Computed values

crystal	symmetry	system	method	remark	result
SnO2 (P42/mnm) with Mo on 2.08% of the Sn sites (5.7×10²⁰ cm⁻³)	-	periodic array of neutral dopants, at the undoped r2SCAN lattice, no spin-orbit coupling	r2SCAN	not checked against measurements; dopant states pin the Fermi level, so the carrier count is an estimate	electron Fermi energy referenced to the conduction band edge 0.323 eV
Hf0.5Zr0.5O2 in the orthorhombic Pbcn structure with 3.12% Ga and 3.12% Ta substitution on the cation sublattice	-	stress-free, one quasi-random Hf15Zr15GaTaO64 cell	r²SCAN+rVV10	-	average AIM (Bader) charge of Ga 2.04 e; average AIM (Bader) charge of Hf 2.74 e; average AIM (Bader) charge of Zr 2.70 e; average AIM (Bader) charge of Ta 3.06 e; average AIM (Bader) charge of O -1.35 e
NiAl	Pm-3m	free-standing 1.29 nm thick (100) film, 9 atomic layers, both faces Al-terminated, with 6.1 N atoms/nm² adsorbed in an ordered layer on the top face, 300 K, current along [010]	r2SCAN	not checked against measurements	conductance per unit width in the ballistic limit 13.9 G₀/nm; specific ballistic conductance G_b/A 0.835 ×10¹⁵ S/m²; bulk-normalized ballistic conductance per area 0.845; (σ/τ)/(σ/τ)_bulk at equal constant τ 0.728; G_bal/G_bal,clean along the same crystal direction 0.901
isolated neutral Cu–Ga atom pair	-	lowest electronic state found, head-on collision, by centre-of-mass energy	scalar-relativistic Hartree-Fock	not checked against measurements	distance of closest approach at 1 eV 1.987 angstrom; distance of closest approach at 3 eV 1.762 angstrom; distance of closest approach at 10 eV 1.491 angstrom; distance of closest approach at 30 eV 1.247 angstrom; distance of closest approach at 100 eV 0.998 angstrom; distance of closest approach at 300 eV 0.778 angstrom
NH2/NH-terminated β-Si3N4(0001) with 6.0 NH2 nm⁻² and 6.0 NH nm⁻²	-	Ga atom (bonded to 3 C, and to N of the surface) of intact adsorbed GaEt3, coverage 0.67 per nm²	r²SCAN+rVV10	-	shortest Ga–C bond 1.99 angstrom; maximum Ga–C bond length 2.01 angstrom; r(Ga_ads–N_surf) 2.14 angstrom; height relative to the topmost heavy atom of the surface before adsorption 2.1 angstrom
amorphous SiO2 with 4.1 OH per nm²	-	reaction O-[C3H9Si]* + Hf(NEtMe)4 → O-Hf(NEtMe)3* + [C3H9Si]NEtMe (Hf(NEtMe)4 = tetrakis(ethylmethylamido)hafnium) at a full inhibitor layer of (dimethylamino)trimethylsilane (bound by SiMe3(NMe2) + H* → SiC3H9* + C2H7N; 2.8 per nm²), 1.45 nm² cell, gas at 10 Pa	transition-state theory on ωB97M-V//r²SCAN+rVV10	not checked against measurements; a higher saddle may lie on the way; from a constrained structure, not a true saddle; one patch of a glass that a learned potential made; the slab has a lower form; with estimated vibrations	log₁₀ of the net reaction rate per surface site (s⁻¹) at 150 °C, side reactions ignored -28.5; log₁₀ of the net reaction rate per surface site (s⁻¹) at 250 °C, side reactions ignored -24.6; log₁₀ of the net reaction rate per surface site (s⁻¹) at 350 °C, side reactions ignored -21.9
amorphous 4:2:3 indium-gallium-zinc oxide	-	Zn atom (neighbours O at 1.88, 1.96, 1.97 and 2.02 Å; nearest metal Zn at 2.98 Å; 2.59 Å from the defect) at interstitial H (charge +1; as a hydroxyl; nearest metals Zn at 2.4 Å, In at 2.5 Å, Zn at 2.6 Å, In at 2.7 Å and Ga at 3.0 Å)	r2SCAN	such values missed their lab check; a learned potential made the glass	⁶⁷Zn NQCC (C_Q) -16.8 MHz; η (EFG) 0.44
amorphous InGaZnO4 of low density (5.24 g/cm³)	-	O atom (bonded to 2 In and 2 Zn; 1.77 Å from the defect) at interstitial H (charge +1; as a hydroxyl; nearest metals Zn at 2.4 Å, Zn at 2.4 Å, In at 2.7 Å, In at 2.7 Å and In at 2.7 Å)	r2SCAN	not checked against measurements; a learned potential made the glass; without the cell's charged background, about 0.2 eV higher per unit of positive charge; with the core hole its sign may differ	initial-state O 1s core-level binding energy shift relative to the O average in the defect-free film 0.14 eV; ΔE_B(O 1s, initial state) with respect to the same site in the defect-free cell 0.19 eV
H at an O vacancy site in amorphous In Zn oxide with In and Zn in the atomic ratio 1:1	-	mean over sites, Fermi level at the conduction band minimum, against ½O2 and ½H2	HSE06	a learned potential made the glass; not checked against measurements; some of its traps are shallow in r2SCAN, and may ionise in a larger cell	ΔE_f (charge -1) 4.66 eV
Mo	Im-3m	in hydrostatic tension	r2SCAN	-	lowest phonon frequency on a small supercell's q-grid at mean linear strain ε = 4% (zone-centre acoustic modes omitted, negative for an unstable mode) 2.54 THz
transition state in the aqueous oxidation of the Ge-H bond of Ge(GeH3)(OH)2-H (a cluster model of germanium) by H2O2	-	3 further explicit waters, etchant at 1 mol/L, one-step oxidation; at this point: Ge-O forms, H-O forms, Ge-H breaks, O-O breaks and 4 H transfers	ωB97M-V/SMD//B3LYP-D4	probably too high, as this functional overestimates saddles with a long O-O bond	Wiberg bond index (WBI) for the Ge-H bond to the departing group 0.57; intrinsic atomic orbital partial charge on the central germanium atom 1.06 e; IAO partial charge of the leaving hydrogen atom 0.01 e; Ge-O WBO (bond being formed) 0.11
dimerized Si0.5Ge0.5(100)-(2×1) with all dimer atoms singly capped by hydrogen	-	etch step (*GeH)(*Si)2SiH + HF(g) → (*GeH)(*Si)SiHF + *SiH (HF breaking the Si-Si back bond), at the Si that starts bonded to H at 1.49, Si at 2.35, Si at 2.36 and Ge at 2.46 Å, whose 2.36 Å bond breaks, 1.22 nm² cell	transition-state theory on HSE06-D3(BJ)//r²SCAN+rVV10 with a ωB97M-V cluster correction	r2SCAN+rVV10 missed its lab check on barriers; one random arrangement of the alloy	base-10 logarithm of the reaction rate in s⁻¹ per unoccupied site, starting from the gaseous reactant at 1 Torr and 25 °C -22.5; base-10 logarithm of the reaction rate in s⁻¹ per unoccupied site, starting from the gaseous reactant at 1 Torr and 250 °C -11.4; base-10 logarithm of the reaction rate in s⁻¹ per unoccupied site, starting from the gaseous reactant at 1 Torr and 600 °C -5.4; base-10 logarithm of the first-order rate constant in s⁻¹ for reaction of the adsorbed reactant at 25 °C -16.5; base-10 logarithm of the first-order rate constant in s⁻¹ for reaction of the adsorbed reactant at 250 °C -4.3
a-MoO3 with 4.1 OH/nm² (Mo native oxide model)	-	bis(ethylcyclopentadienyl)ruthenium adsorbed, 1.46 nm² cell	HSE06-D3(BJ)//r²SCAN+rVV10	not checked against measurements; an electron probably moves on adsorption; its electronic state is in doubt; one patch of a glass that a learned potential made; the adsorbed molecule is an ion	adsorption energy for molecular (undissociated) adsorption, negative if favourable -1.62 eV
gaseous Rh(OH)2⁺	-	singlet, cation of: dihydroxorhodium	ωB97X-D3(BJ)	a ground state's spin is unsure	zero-point energy E_ZP 0.760 eV; lowest harmonic vibrational frequency 131 cm-1; highest harmonic vibrational frequency 3718 cm-1
magnesium monoxide	Fm-3m	Bi_Mg center, with the pure elements as reservoirs	HSE06	not checked against measurements	formation energy in the -1 charge state with the Fermi level at the valence band maximum 16.15 eV
amorphous 3:1:2 indium-gallium-zinc oxide	-	In atom (bonded to 5 O; 2.41 Å from the defect) at an O vacancy (charge +2; the missing O was bonded to 4 In; nearest metals In at 2.0 Å, In at 2.3 Å, In at 2.4 Å, In at 2.4 Å and Ga at 3.3 Å)	LAK on r²SCAN geometries	such values missed their lab check, which had only other elements; a learned potential made the glass; includes a lasting rearrangement of the glass	¹¹⁵In NQCC (C_Q) 211 MHz